## β-N4Si3, iridium replacing silicon (Ir_Si), in the q = +1 charge state
r²SCAN results
Bader charge of one N atom 1.8 Å from the defect center: -1.64 e
N Bader charge averaged over 2 atoms located 1.9 Å from the center of the defect: -1.79 e
Bader charge of one N atom 2.0 Å from the defect center: -1.79 e
Bader charge of one N atom 2.6 Å from the defect center: -2.21 e
Bader charge of one Si atom 2.9 Å from the defect center: 3.08 e
Si Bader charge averaged over 2 atoms located 3.0 Å from the center of the defect: 3.09 e